DFT results

Formula; Space group; System; Theory; Result
ordered Ni2Ge0.5Si0.5; Pmn21, No. 31; Ge_Si^{0}, 24-atom cell, from the pure elements; PET-OMat-S (machine-learned potential); E_f 0.71 eV
AgBP2S6; C2; sheet, 1 layer; HSE06@PBE; calculated smallest valence-to-conduction band gap at the same k-point 2.311 eV
SiC3; R3m, No. 160; under -0.75% of biaxial strain in the (0001) plane ({111} on the underlying cubic axes); HSE06@PBE; "calculated largest eigenvalue gap in the neighborhood of the Fermi level 2.287 eV; calculated occupied-unoccupied gap 2.287 eV"
Si6C5Ge; P1, No. 1; -; PBEsol; "cell length a 3.126 Å; lattice parameter b 6.487 Å; lattice parameter c 7.252 Å"
WP; P-6m2, No. 187; (11-20) surface, 6.4 Å film; PBEsol; work function φ 4.67 eV
In6P3As2Sb; P1, No. 1; As_i^{0}, 24-atom cell; PBEsol; maximum atomic displacement in the host lattice 0.933 Å
Mo4S3Te4Se; Pm; -; rev-vdW-DF2; calculated energy band gap 0.48 eV
Mo2Sn2S5Se3; Cm, No. 8; -; rev-vdW-DF2; mean separation ⟨d⟩ between molybdenum and its 6 closest neighbors 2.480 Å